BaLaCuS3 in Pnma by strained cells' stresses (r2SCAN) → longitudinal modulus, as AMSET was given it 112 GPa
Ba5(BO3)3(CN) in C2221 by strained cells' stresses (r2SCAN) → longitudinal modulus, as AMSET was given it 96 GPa
monoclinic In2SeTe2 in Cc, temperature: 600, bands: hse06, carriers: electrons, doping: 19 by strained cells' stresses (r2SCAN+rVV10) → longitudinal modulus, as AMSET was given it 41 GPa
rhombohedral CdGaSbTe in R3m by strained cells' stresses (r2SCAN+rVV10) → longitudinal modulus, as AMSET was given it 78 GPa
monoclinic BaSSe2 in P2_1, temperature: 600, bands: hse06, carriers: electrons, doping: 19 by strained cells' stresses (r2SCAN+rVV10) → longitudinal modulus, as AMSET was given it 73 GPa
orthorhombic Ca3O7Ti2 in Cmc2_1 by strained cells' stresses (r2SCAN) → longitudinal modulus, as AMSET was given it 261 GPa
rhombohedral ordered PbSe0.5S0.5 in R-3m by strained cells' stresses (r2SCAN) → longitudinal modulus, as AMSET was given it 95 GPa
wurtz-stannite CdCu2S4Si by strained cells' stresses (r2SCAN) → longitudinal modulus, as AMSET was given it 122 GPa